First-principles data

According to one-shot HSE06 on r²SCAN+rVV10 orbitals and geometries, a substrate-free ZrO$_2$ film 8 cation layers thick, cut parallel to the (110) plane of the monoclinic P21/c crystal (with 3 × (O replaced by NH) on each face per 39 Å² cell) (remark: this method missed its lab check; sensitive to the arrangement of H; the k-mesh can miss a band edge) has an ionisation energy from the bulk band edge (mean of both faces) of 6.16 eV.
At the one-shot HSE06 on r²SCAN+rVV10 orbitals and geometries level, a slab model of the orthorhombic Pca21 HfO$_2$ (011) surface (free-standing, 8 cation layers) (polar axis c, with 3 × (O replaced by NH) on each face per 37 Å² cell) (remark: this method missed its lab check; sensitive to the arrangement of H; the k-mesh can miss a band edge) shows an E$_{vac}$ − E$_{VBM}$(bulk) at the positive polar surface of 5.67 eV and a bulk-based ionization potential (IP) of the negative polar face of 6.98 eV.
At the one-shot HSE06 on r²SCAN+rVV10 orbitals and geometries level, a free-standing (101) film of 8 cation layers cut from polar orthorhombic (Pca21) Hf0.5Zr0.5O2 (polar axis c, Hf and Zr in alternate planes, in-plane lattice relaxed, with areas as cut, with 1 × (OH⁻ added on the positive face and H⁺ added on the negative face) per 37 Å² cell) (remark: this method missed its lab check; sensitive to the arrangement of H; the k-mesh can miss a band edge) shows an E$_{vac}$ − E$_{VBM}$(bulk) at the positive polar surface of 6.96 eV and a bulk-based ionization potential (IP) of the negative polar face of 7.01 eV.